With r2SCAN, we obtain for MgCaBaAsP in Cmc2_1 a powder d of 18.8 pm/V, a largest d with pump and harmonic polarised alike of 42.1 pm/V and a Miller ratio of 0.060 pm/V.

With r2SCAN, we obtain for SiTe (silicon monotelluride) in Cmc2_1 a powder d of 266 pm/V, a largest d with pump and harmonic polarised alike of 555 pm/V and a Miller ratio of 0.294 pm/V.

With r2SCAN, we obtain for PbNa6O5 in I4mm a powder d of 2.73 pm/V, a largest d with pump and harmonic polarised alike of 4.37 pm/V and a Miller ratio of 0.221 pm/V.

Calculations on Ga2MgTe4 in I-4 with r2SCAN yield a powder d of 61.1 pm/V, a largest d with pump and harmonic polarised alike of 83.5 pm/V and a Miller ratio of 0.200 pm/V.

Calculations on Ba6AsP3 in R3 with r2SCAN yield a powder d of 3.27 pm/V, a largest d with pump and harmonic polarised alike of 4.54 pm/V and a Miller ratio of 0.018 pm/V.

With r2SCAN, we obtain for Ba2MoO5 in P1 a powder d of 0.63 pm/V, a largest d with pump and harmonic polarised alike of 1.00 pm/V and a Miller ratio of 0.050 pm/V.

Calculations on 3R-molybdenum sulfide selenide in R3m with r2SCAN yield a powder d of 14.0 pm/V, a largest d with pump and harmonic polarised alike of 33.5 pm/V and a Miller ratio of 0.009 pm/V.

With r2SCAN, we obtain for SmRb3P2S8 in P2_1 a powder d of 0.67 pm/V, a largest d with pump and harmonic polarised alike of 0.94 pm/V and a Miller ratio of 0.025 pm/V.